First-principles data

* CCCHO(ads) on Mo(321): optB88-vdW//rev-vdW-DF2 (remark: the same calculation in rev-vdW-DF2 missed its lab check) formation energy referenced to gas-phase CH$_{4}$, H$_{2}$O and H$_{2}$ 1.97 eV
* CH3CCHCCH2 adsorbed on Al/Ni-terminated NiAl(110): optB88-vdW//rev-vdW-DF2 (remark: the same calculation in rev-vdW-DF2 missed its lab check) formation energy with CH$_{4}$(g) and H$_{2}$(g) as reference states 5.30 eV
* N on O's site in amorphous InGaZnO4 of low density (5.24 g/cm³), at an O site originally bonded to Ga at 1.86 Å, Ga at 1.90 Å, Zn at 2.03 Å, Zn at 2.27 Å, Fermi level at the conduction band minimum, against ½N2 and ½O2: HSE06 (relaxed in HSE06) (remark: a learned potential made the glass; not checked against measurements, and a related check on crystals missed; one site in one model; includes a lasting rearrangement of the glass) formation energy of the defect in the +1 charge state 6.25 eV
* AlH$_{3}$Cl(ads) on Ru(0001): r2SCAN+rVV10//rev-vdW-DF2 (remark: the same calculation in rev-vdW-DF2 missed its lab check) formation energy E$_{f}$ with respect to solid aluminum and gaseous HCl and H$_{2}$ -4.93 eV
* one added water molecule (whole or as two hydroxyls) in amorphous In-Ga oxide (In:Ga = 1:2), at a site beside a void where it rests at charge 0 as two hydroxyls, with O bonded to In at 2.20 Å, In at 2.42 Å, In at 2.51 Å, and O bonded to Ga at 1.94 Å, Ga at 2.00 Å, Fermi level at the conduction band minimum, against water vapour: DD-PBE0 (remark: a learned potential made the glass; not checked against measurements, and a related check on crystals missed; without dispersion; one site in one model) formation energy of the defect in the 0 charge state -0.07 eV
* SiBr2I adsorbed on Si-terminated TaSi2(10-12): r2SCAN+rVV10//rev-vdW-DF2 (remark: the same calculation in rev-vdW-DF2 missed its lab check; some starts fell apart, so it may be short-lived) reaction energy of formation from gaseous HBr, SiH$_{4}$, HI and H$_{2}$ -3.55 eV
* single Rh adatom on Rh(111) with N preadsorbed at 6.0 × 10¹⁴ atoms/cm², 1.01 nm² cell: r2SCAN+rVV10//rev-vdW-DF2 (remark: the same calculation in rev-vdW-DF2 missed its lab check on clean surfaces; the layer has a lower arrangement that the search missed; the slab's lower magnetic state isn't used) formation energy relative to Rh(s) 1.14 eV, coverage-induced change in adsorption energy from the clean surface (positive if weaker) -0.48 eV
* CH$_{3}$N on the mixed aluminum/rhodium-terminated RhAl (110) surface: optB88-vdW//rev-vdW-DF2 (remark: the same calculation in rev-vdW-DF2 missed its lab check) formation energy referenced to gas-phase CH$_{4}$, NH$_{3}$ and H$_{2}$ 0.55 eV
* SiOCH(CH2N(CH3)2)(CH3) adsorbed on Ni/Si-terminated NiSi(111) precovered with 7.8 O per nm², 1.16 nm² cell: optB88-vdW//rev-vdW-DF2 (remark: the same calculation in rev-vdW-DF2 missed its lab check on clean surfaces; the surface itself rearranges; the layer rearranges into a lower form than its reference; the search may have missed a lower arrangement of the layer) E$_{form}$ relative to CH$_{4}$, NH$_{3}$, H$_{2}$O, SiH$_{4}$ and H$_{2}$ gases 2.03 eV, coverage-induced change in adsorption energy from the clean surface (positive if weaker) 0.10 eV
* SiClF$_{2}$ on the Si-terminated PtSi(011) surface (axes b < a < c): RPBE//rev-vdW-DF2 (remark: the same calculation in rev-vdW-DF2 missed its lab check) reaction energy of formation from gaseous HF, SiH$_{4}$, HCl and H$_{2}$ -3.49 eV